Simulation summary

r2SCAN+rVV10 shifted to the HSE06 gap run on rubidium manganese zirconium selenide Rb₂MnZr₂Se₆ (#12) finished: calculated onset above band gap = 0.18 eV, onset of direct absorption at 10 per μm = 2.21 eV, direct absorption at 589 nm = 4.3 per μm, efficiency of an ideal solar cell 0.5 μm thick by direct absorption = 21.6 %
r2SCAN shifted to the HSE06 gap run on thallium lead tantalum oxide TlPb₂TaO₆ (#12) finished: calculated onset above band gap = 0.37 eV, onset of direct absorption at 10 per μm = 4.06 eV, direct absorption at 589 nm = 0.00 per μm, efficiency of an ideal solar cell 0.5 μm thick by direct absorption = 5.0 %
r2SCAN+rVV10 shifted to the HSE06 gap run on gallium rhodium selenide GaRhSe₃ (#11) finished: calculated onset above band gap = 0.26 eV, onset of direct absorption at 10 per μm = 1.85 eV, direct absorption at 589 nm = 10 per μm, efficiency of an ideal solar cell 0.5 μm thick by direct absorption = 24.5 %
r2SCAN shifted to the HSE06 gap run on Sr3O2(AsO4) (Cmc21) finished: calculated onset above band gap = 0.00 eV, onset of direct absorption at 10 per μm = 2.37 eV, direct absorption at 589 nm = 0.00 per μm, efficiency of an ideal solar cell 0.5 μm thick by direct absorption = 13.9 %
r2SCAN+U shifted to the HSE06 gap run on InGeWO6 (P42nm) finished: calculated onset above band gap = 0.65 eV, onset of direct absorption at 10 per μm = 3.38 eV, direct absorption at 589 nm = 0.00 per μm, efficiency of an ideal solar cell 0.5 μm thick by direct absorption = 7.6 %
r2SCAN shifted to the HSE06 gap with spin–orbit coupling run on strontium magnesium bismuth antimonide Sr₂MgBiSb (#36) finished: calculated onset above band gap = 0.31 eV, onset of direct absorption at 10 per μm = 1.99 eV, direct absorption at 589 nm = 14 per μm, efficiency of an ideal solar cell 0.5 μm thick by direct absorption = 20.5 %
r2SCAN+rVV10 shifted to the HSE06 gap run on barium indium titanium sulfide Ba₂InTiS₅ (#36) finished: calculated onset above band gap = 0.31 eV, onset of direct absorption at 10 per μm = 4.03 eV, direct absorption at 589 nm = 0.00 per μm, efficiency of an ideal solar cell 0.5 μm thick by direct absorption = 10.1 %
r2SCAN+rVV10 shifted to the HSE06 gap run on thallium lanthanum yttrium selenide Tl₃LaY₂Se₆ (#12) finished: calculated onset above band gap = 0.96 eV, onset of direct absorption at 10 per μm = 3.43 eV, direct absorption at 589 nm = 0.00 per μm, efficiency of an ideal solar cell 0.5 μm thick by direct absorption = 5.0 %
r2SCAN+rVV10 shifted to the HSE06 gap run on C₁₆H₁₂CdN₁₀O₆ (#2) finished: calculated onset above band gap = 0.07 eV, onset of direct absorption at 10 per μm = 3.22 eV, direct absorption at 589 nm = 0.00 per μm, efficiency of an ideal solar cell 0.5 μm thick by direct absorption = 2.9 %
r2SCAN+rVV10 shifted to the HSE06 gap run on HfGeSe₄ (#36) finished: calculated onset above band gap = 0.52 eV, onset of direct absorption at 10 per μm = 2.31 eV, direct absorption at 589 nm = 7.5 per μm, efficiency of an ideal solar cell 0.5 μm thick by direct absorption = 19.4 %
r2SCAN+rVV10 shifted to the HSE06 gap run on KPdPS4 (I4/mcm) finished: calculated onset above band gap = 0.71 eV, onset of direct absorption at 10 per μm = 3.35 eV, direct absorption at 589 nm = 0.00 per μm, efficiency of an ideal solar cell 0.5 μm thick by direct absorption = 2.6 %
r2SCAN+rVV10 shifted to the HSE06 gap run on cesium plutonium chloride CsPuCl₆ (#163) finished: calculated onset above band gap = 0.38 eV, onset of direct absorption at 10 per μm = 2.86 eV, direct absorption at 589 nm = 0.00 per μm, efficiency of an ideal solar cell 0.5 μm thick by direct absorption = 8.9 %
r2SCAN+rVV10 shifted to the HSE06 gap run on K2MgCdAs2 (P-4m2) finished: calculated onset above band gap = 0.08 eV, onset of direct absorption at 10 per μm = 2.56 eV, direct absorption at 589 nm = 5.7 per μm, efficiency of an ideal solar cell 0.5 μm thick by direct absorption = 29.8 %
r2SCAN+rVV10 shifted to the HSE06 gap run on In₂Ga₃As₃S₃ (#25) finished: calculated onset above band gap = 0.19 eV, onset of direct absorption at 10 per μm = 3.03 eV, direct absorption at 589 nm = 2.0 per μm, efficiency of an ideal solar cell 0.5 μm thick by direct absorption = 22.7 %
r2SCAN+rVV10 shifted to the HSE06 gap run on rubidium sodium protactinium selenide Rb₂Na₂PaSe₄ (#12) finished: calculated onset above band gap = 0.46 eV, onset of direct absorption at 10 per μm = 4.49 eV, direct absorption at 589 nm = 0.00 per μm, efficiency of an ideal solar cell 0.5 μm thick by direct absorption = 3.3 %
r2SCAN+U shifted to the HSE06 gap run on yttrium titanium vanadium oxide Y₂TiVO₆ (#14) finished: calculated onset above band gap = 0.05 eV, onset of direct absorption at 10 per μm = 2.01 eV, direct absorption at 589 nm = 19 per μm, efficiency of an ideal solar cell 0.5 μm thick by direct absorption = 22.3 %
r2SCAN+U+rVV10 shifted to the HSE06 gap run on cesium lithium vanadium iodide Cs₂LiVI₆ (#12) finished: calculated onset above band gap = 0.20 eV, onset of direct absorption at 10 per μm = 3.30 eV, direct absorption at 589 nm = 5.6 per μm, efficiency of an ideal solar cell 0.5 μm thick by direct absorption = 18.8 %
r2SCAN+U+rVV10 shifted to the HSE06 gap run on thallium iron palladium bromide TlFe₂PdBr₈ (#8) finished: calculated onset above band gap = 0.13 eV, onset of direct absorption at 10 per μm = 2.10 eV, direct absorption at 589 nm = 10 per μm, efficiency of an ideal solar cell 0.5 μm thick by direct absorption = 27.0 %
r2SCAN+rVV10 shifted to the HSE06 gap run on RbNaAu2Se2 (Amm2) finished: calculated onset above band gap = 0.72 eV, onset of direct absorption at 10 per μm = 3.25 eV, direct absorption at 589 nm = 0.00 per μm, efficiency of an ideal solar cell 0.5 μm thick by direct absorption = 3.7 %
r2SCAN+rVV10 shifted to the HSE06 gap run on C₁₀H₁₀FeN₄O₁₀ (#2) finished: calculated onset above band gap = 0.05 eV, onset of direct absorption at 10 per μm = 5.55 eV, direct absorption at 589 nm = 0.00 per μm, efficiency of an ideal solar cell 0.5 μm thick by direct absorption = 3.1 %
r2SCAN+rVV10 shifted to the HSE06 gap run on cesium lead neptunium sulfide Cs₂PbNp₃S₈ (#160) finished: calculated onset above band gap = 0.14 eV, onset of direct absorption at 10 per μm = 2.77 eV, direct absorption at 589 nm = 0.00 per μm, efficiency of an ideal solar cell 0.5 μm thick by direct absorption = 13.5 %
r2SCAN shifted to the HSE06 gap run on Sr₄GeN₄ (#14) finished: calculated onset above band gap = 0.21 eV, onset of direct absorption at 10 per μm = 2.76 eV, direct absorption at 589 nm = 2.1 per μm, efficiency of an ideal solar cell 0.5 μm thick by direct absorption = 20.4 %
r2SCAN+rVV10 shifted to the HSE06 gap run on barium cadmium phosphide BaCd₂P₂ (#164) finished: calculated onset above band gap = 0.07 eV, onset of direct absorption at 10 per μm = 2.38 eV, direct absorption at 589 nm = 6.9 per μm, efficiency of an ideal solar cell 0.5 μm thick by direct absorption = 29.0 %
r2SCAN+rVV10 shifted to the HSE06 gap run on silver aluminum telluride (#31) finished: calculated onset above band gap = 0.25 eV, onset of direct absorption at 10 per μm = 2.11 eV, direct absorption at 589 nm = 9.9 per μm, efficiency of an ideal solar cell 0.5 μm thick by direct absorption = 16.5 %
r2SCAN shifted to the HSE06 gap run on HfTiNi₂Sn₂ intermetallic (#6) finished: calculated onset above band gap = 0.80 eV, onset of direct absorption at 10 per μm = 1.45 eV, direct absorption at 589 nm = 53 per μm, efficiency of an ideal solar cell 0.5 μm thick by direct absorption = 9.0 %
r2SCAN+rVV10 shifted to the HSE06 gap run on sodium uranium tin sulfide Na₂USn₂S₆ (#12) finished: calculated onset above band gap = 0.40 eV, onset of direct absorption at 10 per μm = 1.94 eV, direct absorption at 589 nm = 20 per μm, efficiency of an ideal solar cell 0.5 μm thick by direct absorption = 23.4 %
r2SCAN shifted to the HSE06 gap with spin–orbit coupling run on La₃BiO₄Se₃ (#38) finished: calculated onset above band gap = 0.19 eV, onset of direct absorption at 10 per μm = 2.44 eV, direct absorption at 589 nm = 0.00 per μm, efficiency of an ideal solar cell 0.5 μm thick by direct absorption = 16.0 %
r2SCAN+rVV10 shifted to the HSE06 gap run on AgTeS (#1) finished: calculated onset above band gap = 0.23 eV, onset of direct absorption at 10 per μm = 1.57 eV, direct absorption at 589 nm = 50 per μm, efficiency of an ideal solar cell 0.5 μm thick by direct absorption = 21.2 %
r2SCAN+rVV10 shifted to the HSE06 gap run on CsRbSiTeSe₂ (#12) finished: calculated onset above band gap = 0.48 eV, onset of direct absorption at 10 per μm = 3.80 eV, direct absorption at 589 nm = 0.00 per μm, efficiency of an ideal solar cell 0.5 μm thick by direct absorption = 3.8 %
r2SCAN+rVV10 shifted to the HSE06 gap run on Tl₂CeGeSe₄ (#10) finished: calculated onset above band gap = 0.22 eV, onset of direct absorption at 10 per μm = 1.62 eV, direct absorption at 589 nm = 10 per μm, efficiency of an ideal solar cell 0.5 μm thick by direct absorption = 24.5 %
r2SCAN+rVV10 shifted to the HSE06 gap run on rubidium praseodymium erbium telluride Rb₂PrErTe₄ (#10) (remark: 4f levels left out) finished: calculated onset above band gap = 0.69 eV, onset of direct absorption at 10 per μm = 2.80 eV, direct absorption at 589 nm = 0.18 per μm, efficiency of an ideal solar cell 0.5 μm thick by direct absorption = 11.4 %
r2SCAN+rVV10 shifted to the HSE06 gap run on francium mercury telluride Fr₂HgTe₂ (#12) finished: calculated onset above band gap = 0.30 eV, onset of direct absorption at 10 per μm = 3.05 eV, direct absorption at 589 nm = 0.00 per μm, efficiency of an ideal solar cell 0.5 μm thick by direct absorption = 10.7 %